Simulation summary

Crystal	Space group	System	Method	Lowest Γ-point phonon frequency excluding acoustic modes (imaginary reported as negative) [cm-1]
cubic ZrO2	Fm-3m	at 4 GPa	LDA	284.5